DFT results

Q: What does HSE06 hybrid DFT give for an O monovacancy adjacent to a Ta dopant on a Zr site in monoclinic zirconia (P21/c, no. 14) (charge 0, spin 1/2, on the O site with 4 Zr at a mean 2.21 Å, about C1 symmetry, nucleus: Zr with 6 O at 2.04 to 2.31 Å, 3.32 Å from the atom with the most spin) (remark: hardly checked against measurements for such a metal; the isotropic part is numerically unsure by about 3 MHz; the isotropic part lacks core polarization)?
A: The isotropic ⁹¹Zr hyperfine coupling a is 8.57 MHz.